DFT results

Task: estimate the DFT-r2SCAN result for Cl solute atom at the [1-10]-axis Σ3 symmetric tilt CSL boundary on the (111) plane of bcc Mo (Γ = 1/0.69 atoms/nm²) (remark: not checked against measurements).
Answer: E(solute at its most stable site on either fracture surface) − E(solute on a substitutional site in bulk Mo) -6.33 eV

Task: estimate the LC-ωPBE result for a Ga DB backed by three N atoms near the interface of SiO2 with the polar faces of GaN (0.7 Å into the GaN from interface 1, the Ga face, (0001), of GaN against SiO2, total charge 0, reaction: Ga• + H2 → Ga-H + H) (remark: one path at one site in one model; the released atom ends up bonded, not free; more than one step, with one saddle converged; not checked against measurements).
Answer: energy of the transition state with respect to the neutral dangling bond plus free H2 1.15 eV

Task: estimate the LAK on r²SCAN geometries result for a Ga atom (neighbours O at 1.82, 1.87, 1.87 and 1.89 Å; nearest metal Ga at 2.82 Å; 2.04 Å from the defect) at an O vacancy (charge +1; the missing O was bonded to 3 Ga; nearest metals Ga at 1.9 Å, Ga at 2.0 Å, Ga at 2.2 Å, Ga at 3.1 Å and Ga at 3.3 Å) in Ga2O3 in the amorphous phase (remark: not checked against measurements; a learned potential made the glass; the isotropic part lacks core polarization; this form is never the stable one in HSE06).
Answer: ⁶⁹Ga Fermi-contact hyperfine constant 123 MHz, principal value of A(⁶⁹Ga) with the smallest magnitude 114 MHz, intermediate-magnitude principal value of the ⁶⁹Ga hyperfine tensor 115 MHz and ⁶⁹Ga hyperfine principal value (largest in magnitude) 141 MHz

Task: estimate the LDA on r²SCAN+rVV10 geometries result for a shorted capacitor of tetragonal (P4mm) BaTiO3 (001) between LaO-ended LaNiO3(001) electrodes (17 cation planes thick, ending in TiO2, cubic perovskite LaNiO3 strained to fit the film, abrupt single-domain model) (remark: the same calculation in r2SCAN+rVV10 missed its lab check; carriers spilled into the film in r2SCAN+rVV10, so barriers and fields reflect a pinned band edge, not the interface; includes any change in the interface's bonding).
Answer: ferroelectric modulation of the electron barrier height (polarisation away from minus towards the electrode) 0.85 eV

Q: What does rev-vdW-DF2//r²SCAN+rVV10 give for the reaction MoO2Cl2 → MoO2Cl* + Cl* at a full inhibitor layer of butanethiol (bound by BuSH + OH* → C4H9S* + H2O; 3.3 per nm²), less one molecule per cell, on amorphous HfO2 with 6.7 OH per nm² (1.19 nm² cell) (remark: not checked against measurements; in the adsorbed product the ligand only bridges to the surface; one patch of a glass that a learned potential made)?
A: The ΔE_rxn (separated reactants → adsorbed products) is -1.06 eV.

Q: What does LDA on r²SCAN+rVV10 geometries give for substitutional hydrogen at the O site in the 180° polarization domain wall lying on (010) in Pca2_1 HfO2 (tetragonal order reversed and polar layers in registry across the DW (local Pbca structure), defect charge +1, site (0.25, 0.25, 0.25) of the nonpolar reference cell, O site coordination 4, 1 defect/53 Å² of DW, DW propagation by O displacement across the cation plane) (remark: not checked against measurements)?
A: The energy barrier for moving the defect-free domain wall over the same wall area is 0.840 eV.

Q: What does transition-state theory on optB88-vdW//r²SCAN+rVV10 give for tricarbonyl(trimethylenemethane)ruthenium adsorbed on a full inhibitor layer of pyridine (bound by pyridine → C5H4N* + ½ H2; 4.5 per nm²), less one molecule per cell, on bare TiN(100) (1.78 nm² cell, gas at 10 Pa) (remark: not checked against measurements; with estimated vibrations)?
A: The log10 θ_eq of the intact molecule at 250 °C, neglecting reactions is -8.7.

Q: What does DFT-r2SCAN give for 1/2[110](001) slip in HfC [Fm-3m, no. 225] (remark: not checked against measurements)?
A: The unstable stacking energy, atoms relaxed only perpendicular to the fault plane is 3230 mJ/m², the normalised shear displacement at the peak of the γ-line, out-of-plane relaxation only is 0.5 and the maximum restoring stress, relaxation along the plane normal only is 30.80 GPa.